optB88-vdW//rev-vdW-DF2 predicts that Cl transfer from adsorbed Al(CH3CH(CH2)CH3)Cl to the Al-terminated γ-TiAl(110) surface leaving adsorbed Al(CH3CH(CH2)CH3) (remark: the same calculation in rev-vdW-DF2 missed its lab check) has an activation barrier from the adsorbed reactant of 0.15 eV.
RPBE on rescaled rev-vdW-DF2 geometries gives Co/Si-terminated CoSi2(110) with one Co atom 1.9 Å below the surface replaced by W (remark: the same calculation in rev-vdW-DF2 missed its lab check on pure metals) a substitution energy (W taken from solid W, Co returned to ferromagnetic solid Co) of 2.46 eV.
HSE06 gives the Co_{Hf} defect in monoclinic HfO2 in P21/c (charge 0, spin 5/2, about C1 symmetry, nucleus: O with 1 Co at 2.13 Å and 2 Hf at 2.22 to 2.25 Å, 2.13 Å from the atom with the most spin) (remark: a lower, rearranged state exists) an isotropic ¹⁷O hyperfine coupling a of -18.3 MHz, an axial ¹⁷O hyperfine coupling b (A∥ = a + 2b) of -24.0 MHz, a quadrupole coupling eQVzz/h of ¹⁷O of -14.1 MHz, a field-gradient asymmetry η of 0.23, a net spin on the atom (in its Voronoi cell) of 0.917 electrons and a net s spin on the atom (in its PAW sphere) of 0.017 electrons.
PBE0-D3(BJ)/SMD//B3LYP-D4 with no outer waters predicts that the reaction [Ge(C2O4)(OH)2(H2O)2] + C2H2O4 ⇌ [Ge(C2O4)2(H2O)2] + 2 H2O in aqueous solution (ligand, in any protonation state: oxalate) (remark: not checked against measurements, and ωB97M-V/SMD's mean absolute error on binding constants is 8.1 log units) has a log10 of the equilibrium constant at 25 °C of 3.5.
one-shot HSE06 on r2SCAN+rVV10 orbitals and geometries predicts that a freestanding Hf0.5Zr0.5O2 membrane with (110) faces and 8 cation layers, derived from the polar oIII polymorph (Pca2_1) ([001] polar axis, Hf and Zr on alternating atomic planes, HF adsorbed on both surfaces at 3 per 37 Å² each) (remark: not checked against measurements; sensitive to the arrangement of H; the k-mesh can miss a band edge) has an electron affinity (from the bulk band edge, mean of both faces) of 2.83 eV.
PBEsol on HSE06 geometries gives the Ni_{Zn} defect in zinc oxide (ZnO) (charge +1, spin 3/2, about C3v symmetry, nucleus: Ni with 4 O at 1.86 to 1.87 Å, part of the defect and with the most spin) (remark: not checked against measurements) a quadrupole coupling eQVzz/h of ⁶¹Ni of -0.96 MHz.
rev-vdW-DF2 gives one As-for-Al substitution 2.3 Å deep in θ-CuAl2(001) with Al termination (remark: this method missed its lab check on pure metals; metastable, as the impurity lies lower away from the site) a substitution energy (As taken from gaseous AsH3 minus 3/2 H2, Al returned to solid Al) of -0.25 eV and a segregation energy (from the like site 4.7 Å deep, negative if this site is favored) of 0.04 eV.
harmonic transition-state theory on optB88-vdW//rev-vdW-DF2 predicts that the reaction TaH3Cp2* + H* → TaH2Cp2* + H2* on Si-terminated TaSi2(10-12) (remark: the same calculation in rev-vdW-DF2 missed its lab check on barriers) has a log10 of the forward rate constant in s⁻¹ (200 °C, per site at unit coverages) of 2.9, a log10 of the forward rate constant in s⁻¹ (300 °C, per site at unit coverages) of 4.7, a log10 of the forward rate constant in s⁻¹ (400 °C, per site at unit coverages) of 5.9 and a log10 of the backward rate constant in s⁻¹ (300 °C, per site at unit coverages) of -1.4.
ωB97M-V/SMD//B3LYP-D4 gives the intermediate in the aqueous cleavage of the Ga-As bond of Ga(OH)2(H2O)-AsH2 (a cluster model of GaAs) by water (4 further explicit waters, in pure water, hydrolysis; at this point: with the bond whole and no new group other than water on the metal) a Ga-As Wiberg bond order (bond to the leaving group) of 0.69, an intrinsic atomic orbital charge on the central Ga of 1.20 e and an intrinsic atomic orbital charge on the leaving As of 0.41 e.
r2SCAN+rVV10 gives O(ads) on bare TiN(100), atomic adsorption (coverage of 0.86 nm⁻²) (remark: a bond of the surface opens) a deformation energy of the surface of 1.70 eV, an interaction energy of the deformed adsorbate and surface of -7.85 eV, a nonlocal dispersion term of the adsorption energy of -0.03 eV, a zero-point energy change on adsorption of 0.07 eV and a highest harmonic wavenumber of the adsorbate of 975 cm-1.
ωB97M-V/SMD//B3LYP-D4 gives the intermediate in the aqueous cleavage of the Si-Si bond of Si(SiH3)F2-SiH3 (a cluster model of silicon) by HO2⁻ (keeping its O-O bond) (3 further explicit waters, etchant at 1 mol/L, associative path; at this point: adduct) a Si-Si Wiberg bond order (bond to the leaving group) of 0.89, an intrinsic atomic orbital charge on the central Si of 1.18 e, an intrinsic atomic orbital charge on the leaving Si of 0.30 e and a Si-O Wiberg bond order (new bond) of 0.53.
ωB97M-V/SMD//B3LYP-D4 with no outer waters gives aqueous [Pb(NO3)2(H2O)2] (roughly pentagonal pyramidal, singlet, ligand bound by 4 O; ligand, in any protonation state: nitrate) (remark: a structure keeps a stray imaginary mode) an intrinsic atomic orbital charge on Pb of 1.34 e, a mean intrinsic atomic orbital charge per NO3 ligand of -0.79 e, a mean intrinsic atomic orbital charge per water ligand of 0.12 e and an intrinsic atomic orbital charge on the most positive H of 0.429 e.
r2SCAN + T-matrix and Boltzmann transport predicts that the Li_{i} defect in zinc indium gallium oxide (ZnInGaO4) in R3m (ordered structure, +1 charge state, defect concentration 1×10²⁰ cm⁻³, 300 K, RTA, electron-phonon scattering neglected) (remark: this method missed its lab check on dopants that give free carriers; the defect's scattering is probably a little low; the real, disordered material conducts heat much less well) has a phonon frequency (below which 50% of the heat is carried) of 1.5 THz and a phonon mean free path (below which 50% of the heat is carried) of 250 nm.
LAK + Boltzmann transport with a constant mean free path predicts that shandite-type Ni3Sn2S2 in R-3m (r2SCAN-relaxed structure) (remark: the same calculation in r2SCAN missed its lab check) has an apparent carrier density from the size of the mean Hall coefficient at 295 K of 3.07 ×10²² cm⁻³ and a Hall mobility at 295 K per nm of mean free path of 1.09 cm²/(V s).
CCSD(T)//PBE0-D3(BJ) gives the gas-phase reaction BiH2(OSiMe3) → BiH + SiMe3(OH) (remark: not checked against measurements; the products need a change of spin) an activation enthalpy at 298 K (one step) of 154.2 kJ/mol.
PBEsol on HSE06 geometries gives the Au_{Si}-N_{Si} complex in Si (charge 0, spin 1, about C3v symmetry, nucleus: Si with 4 Si at 2.34 to 2.36 Å, 3.84 Å from the atom with the most spin, mean of 6 alike) (remark: the ground state is unsure; the isotropic part lacks core polarization) an isotropic ²⁹Si hyperfine coupling a of -8.11 MHz and an axial ²⁹Si hyperfine coupling b (A∥ = a + 2b) of -2.02 MHz.
HSE06 on r2SCAN+rVV10 geometries gives ZrO2:In,Ta (3.12 and 3.12 cat%, respectively) in the monoclinic P21/c phase (stress-free, Zr30InTaO64 SQS supercell, one configuration) (remark: not checked against measurements) an energy relative to the polar Pca21 phase of -59.2 meV per formula unit.
rev-vdW-DF2 on r2SCAN+rVV10 geometries predicts that the reaction Si-Si + NH3 → Si-NH2 + H-Si of one molecule with one Si-Si bond in a-Si:H supercell of composition H12Si108 (hydrogen atomic fraction 10%) (selected typical bond: 2.33 Å, target Si coordination: 4 Si, leaving Si coordination: 4 Si, angles to the bond at the leaving atom: 98°, 99°, 102°) (remark: barely checked against measurements; a learned potential made the glass; other bonds change too; some cells of the glass have a lower form; probably about 0.2 eV too low, to judge by coupled cluster on molecules) has a transition-state energy (relative to the free gas and the empty glass) of 4.42 eV.
r2SCAN+rVV10//rev-vdW-DF2 gives the reaction Ni(acac)2* + H* → Ni(acac)* + Hacac* on Ni/Si-terminated NiSi(111) precovered with 2.6 H per nm² (1.54 nm² cell, Hacac: acetylacetone (enol), acac: acetylacetonate) (remark: the same calculation in rev-vdW-DF2 missed its lab check on clean surfaces' barriers; only an estimate, as no saddle converged; it binds differently on the clean surface; the clean surface's cell may differ in width; the clean surface's value is doubtful) an energy of the transition state less that on the clean surface, both relative to the gas of 1.26 eV.
HSE06 ΔSCF on r2SCAN+rVV10 geometries predicts that a surface Al atom (bonded to 3 O, and to O of the adsorbate; 0.3 Å above the adsorbate-free surface's top heavy atom) beside intact adsorbed MeOH on bare α-Al2O3(0001) (coverage 0.73 per nm²) has a core-level Al 2p3/2 binding-energy shift (relative to the substrate's own line) of -0.01 eV.
CCSD(T)//ωB97X-D3(BJ) gives the gas-phase dissociative electron attachment e⁻ + YEtCl2 → YEtCl + Cl⁻ (remark: not checked against measurements) a thermochemical threshold energy at 0 K of 2.02 eV.
r2SCAN on HSE06 geometries predicts that the C_{i} defect in 4H-SiC (4H polytype, charge +1, spin 1/2, about C1 symmetry, nucleus: C with 1 C at 1.31 Å and 2 Si at 1.82 to 1.83 Å, part of the defect and with the most spin) (remark: in a test radical the isotropic part was over 25% off the all-electron value) has an isotropic ¹³C hyperfine coupling a of 74.4 MHz and an axial ¹³C hyperfine coupling b (A∥ = a + 2b) of 50.8 MHz.
r2SCAN predicts that O_C in an amorphous-HfO2 stack with Ti3AlC(001) electrodes on both sides (2.0 Å deep in the electrode from interface 1, site with 6 Ti nearest neighbours, areal density 7.2×10¹³ cm⁻²) (remark: one site in one model; the oxide holds a little charge at the Fermi level; only its sign was checked against measurements) has a shift of the electron barrier (positive if the effective work function rises) of -0.01 eV.
rev-vdW-DF2//r2SCAN+rVV10 gives the reaction O-H* + Ru(cymene)(chd) → O-Ru(chd)(cymene·H)* (Ru(cymene)(chd) = (1,3-cyclohexadiene)(p-cymene)ruthenium) at a full inhibitor layer of bis(dimethylamino)dimethylsilane (bound by SiMe2(NMe2)2 + H* → SiC4H12N* + C2H7N; 2.1 per nm²) on amorphous SiO2 with 4.1 OH per nm² (1.45 nm² cell) (remark: not checked against measurements; from a constrained structure, not a true saddle; one patch of a glass that a learned potential made; the slab has a lower form) a transition-state energy (relative to the separated reactants) of 1.47 eV, an activation barrier (from the adsorbed state) of 2.20 eV and a shift of the transition-state energy by the inhibitor (inhibited less uninhibited surface, each at its best site) of 1.21 eV.
r2SCAN predicts that Si3Ge in the P-4m2 structure with 4.17% As occupancy of the Si sublattice (1.5×10²¹ cm⁻³) (ordered alloy, periodic array of neutral dopants, site beside 2 Si and 2 Ge, at the undoped r2SCAN lattice, site symmetry mm2, no spin-orbit coupling) (remark: not checked against measurements; another form is close in energy, and other methods may prefer it; the sampled k-points may miss some valleys) has a Fermi level above the conduction band edge of 0.481 eV.
B2GP-PLYP-D3(BJ)//ωB97X-D3(BJ) predicts that the EI fragmentation ZnCl2(CO) + e⁻ → [CO]⁺ + ZnCl2 + 2e⁻ (gas phase) (remark: not checked against measurements) has a thermochemical threshold energy at 0 K of 14.20 eV.
r2SCAN + a Boltzmann size-effect model predicts that AuCd-type MoPt ((100)-oriented single crystal, current in the (100) plane at 90° to [010], completely diffuse boundary scattering at the surfaces) (remark: not checked against measurements; its bulk resistivity comes from a calculation that missed its lab check) has a square-wire resistivity at 295 K (5 nm wide) of 71.2 μΩ cm, a square-wire resistivity at 295 K (10 nm wide) of 52.0 μΩ cm and a square-wire resistivity at 295 K (20 nm wide) of 42.1 μΩ cm.
PBE0-D3(BJ) predicts that the gas-phase reaction Zn(GeH3)Cl → ZnCl + GeH3 has a Zn-Ge distance to the leaving ligand in the reactant of 2.352 Å, a total Wiberg-Mayer bond order to the leaving ligand of 0.74, a relaxed force constant of the bond that breaks of 143 N/m, a Bader charge on the leaving ligand in the reactant of -0.06 e and an electronic dissociation energy to unrelaxed fragments of 291 kJ/mol.
PBE0-D3(BJ)//ωB97X-D3(BJ) gives dissociative ionization of gaseous HCS into CH + S⁺ + 2 e⁻ by electron impact (remark: not checked against measurements) a thermochemical threshold energy at 0 K of 16.57 eV.
scalar-relativistic r2SCAN gives the zinc–arsenic neutral-atom pair in isolation (lowest-energy state found, ratio of the interatomic potential to the unscreened nuclear repulsion) (remark: not checked against measurements) a screening function (2 Å apart) of 4.84e-05, a screening function (2.2 Å apart) of -3.28e-05 and a screening function (2.4 Å apart) of -7.91e-05.
PBEsol on r2SCAN+rVV10 geometries predicts that the RP-type layered perovskite Sr2ZrO4 ((001)-oriented film under +2% biaxial strain, space group P42/ncm, axes of the ideal Ruddlesden-Popper cell with a ≤ b) (remark: not checked against measurements) has a mean Born effective charge of O along a of -2.62 e, a mean Born effective charge of O along b of -2.62 e and a mean Born effective charge of O along c of -2.56 e.
harmonic transition-state theory on RPBE//rev-vdW-DF2 gives the transfer of one CH3 group from adsorbed Al(Me-amd)(CH3)2 to the Al/Sc-terminated Al3Sc(111) surface to leave adsorbed Al(Me-amd)(CH3) (Me-amd: N,N'-dimethylacetamidinate) a log10 of the backward rate constant in s⁻¹ (300 °C, per site at unit coverages) of 4.7 and a log10 of the reaction probability per collision from the gas (300 °C) of -14.9.